Computed values

Crystal, Space group, Case, Method, Remark, Result
BiY4AsO4, C2/m, -3% uniaxial deformation along [010], MACE-MPA-0 (machine-learned potential), -, strain energy 4.687 meV per atom; uniaxial normal stress (compression negative) -2.558 GPa
HgZnSeTe, R3m, -1% uniaxial strain along [0001], PW91, -, strain energy 0.576 meV per atom; uniaxial normal stress (compression negative) -0.548 GPa
zinc-blende boron phosphide, F-43m, "-4.5% (111) biaxial strain, out-of-plane dimension fixed", PET-OMAD-S (machine-learned potential), -, strain energy 68.09 meV per atom; mean in-plane stress σ_∥ (positive = tensile) -23.10 GPa
wurtzite indium antimonide, P63mc, -0.8% uniaxial deformation along [1-100], SevenNet-0 (machine-learned potential), -, strain energy 0.256 meV per atom; uniaxial normal stress (compression negative) -0.279 GPa
K4Li2AsP, Amm2, "+3% biaxial strain in the (001) plane, other dimensions held", optB88-vdW, -, strain energy 6.967 meV per atom; mean in-plane stress σ_∥ (positive = tensile) 1.171 GPa
GaIn5Sb6, Pm, +1.2% uniaxial deformation along [010], PET-OMAD-S (machine-learned potential), -, strain energy 0.810 meV per atom; uniaxial normal stress (compression negative) 0.642 GPa
cubic barium titanate, -, "biaxial ε_∥ = -1%, (111) plane", DFT (PBEsol), -, strain energy 3.157 meV per atom; mean in-plane stress σ_∥ (positive = tensile) -4.199 GPa
manganese diboride, P6/mmm, "biaxial ε_∥ = +0.75%, (0001) plane", PET-OMat-S (machine-learned potential), -, strain energy 1.943 meV per atom; mean in-plane stress σ_∥ (positive = tensile) 5.490 GPa
W3GeSi5, Imm2, "biaxial ε_∥ = -0.8%, (001) plane", PET-MAD-S 1.6 (machine-learned potential), -, strain energy 2.434 meV per atom; mean in-plane stress σ_∥ (positive = tensile) -3.666 GPa
chalcopyrite-type zinc tin antimonide, -, "biaxial ε_∥ = +2.4%, (001) plane", SevenNet-0 (machine-learned potential), -, strain energy 3.899 meV per atom; mean in-plane stress σ_∥ (positive = tensile) 0.801 GPa
titanium monosilicide, Cmmm, +2% uniaxial deformation along [100], DFT (PBE), doubtful, strain energy 1.507 meV per atom
niobium pentoxide, Pmm2, "biaxial ε_∥ = +1%, (010) plane", SevenNet-0 (machine-learned potential), -, strain energy 3.611 meV per atom; mean in-plane stress σ_∥ (positive = tensile) 4.409 GPa
Hg3SeTe2, P3m1, -3.6% uniaxial deformation along [0001], optB88-vdW, -, strain energy 6.233 meV per atom; uniaxial normal stress (compression negative) -1.553 GPa
WMo2Si6, C222, -4.5% uniaxial strain along [010], r2SCAN meta-GGA, -, strain energy 39.73 meV per atom; uniaxial normal stress (compression negative) -22.29 GPa
ordered Cd0.5Zn0.5O, P3m1, -2% uniaxial deformation along [0001], PET-OMat-S+D3(BJ) (machine-learned potential), -, strain energy 2.285 meV per atom; uniaxial normal stress (compression negative) -2.408 GPa
In6ZrBa, P4/mmm, +2% uniaxial deformation along [001], PET-MAD-S 1.6 (machine-learned potential), -, strain energy 1.882 meV per atom; uniaxial normal stress (compression negative) 1.176 GPa
SnSi2GeO8, C2, "+3.6% strain along [010], no Poisson relaxation", DFT (PBEsol), -, strain energy 1.859 meV per atom; uniaxial normal stress (compression negative) 1.106 GPa
NbW2RuO8, Cmmm, +4.5% uniaxial deformation along [001], DFT (PBEsol), -, strain energy 16.58 meV per atom; uniaxial normal stress (compression negative) 10.26 GPa
Mg4SnGeSi2O12, P1, -1% biaxial strain in the (100) plane, SevenNet-l3i5 (machine-learned potential), -, strain energy 1.022 meV per atom; mean in-plane stress σ_∥ (positive = tensile) -1.298 GPa
ordered In0.5Al0.5Sb, R3m, +2.25% [1-100]/[0001] shear strain, PET-OMat-S (machine-learned potential), -, strain energy 0.983 meV per atom; shear stress 0.422 GPa
ordered W0.5Mo0.5S2, -, "isolated sheet, ΔL/L_0 = +1.5% along the in-plane direction orthogonal to a shortest lattice vector, other dimensions clamped", Stillinger-Weber (force field), -, strain energy 2.254 meV per atom; uniaxial stress as force per unit width (positive for tension) 1.688 N/m
NaTa3O8, Pmmn, -1.2% uniaxial strain along [010], DFT (PBEsol), -, strain energy 0.806 meV per atom; uniaxial normal stress (compression negative) -1.401 GPa
trigonal GST-147, -, "biaxial ε_∥ = -1.6%, (0001) plane", rVV10, -, strain energy 3.680 meV per atom; mean in-plane stress σ_∥ (positive = tensile) -1.130 GPa
K3RbSeTe4, Imm2, "-1.5% biaxial strain in the (001) plane, other dimensions held", PET-OMat-S (machine-learned potential), -, strain energy 1.801 meV per atom; mean in-plane stress σ_∥ (positive = tensile) -0.458 GPa